DFT results

- C2EuMgO6 in R-3, No. 148: r2SCAN E_hull 13 meV/atom, cohesive energy 5.91 eV per atom, crystallographic density D_x 4.30 g/cm³
- Bi2Mg5Pt2 in Cmce, No. 64: r2SCAN per-atom electron population of the occupied Pt(5d) states 9.5, occupied Pt 5d band center relative to the Fermi level -3.20 eV, per-atom electron population of the occupied Bi(6s) states 1.9, occupied Bi 6s band center relative to the Fermi level -10.98 eV, per-atom electron population of the occupied Bi(6p) states 4.2, occupied Bi 6p band center relative to the Fermi level -2.45 eV